First-principles data

formula & symmetry & method & E$_{form}$ [eV per atom] \\
\hline
Cu$_2$AlSi$_2$ & P-3m1 & PBEsol & 0.06 \\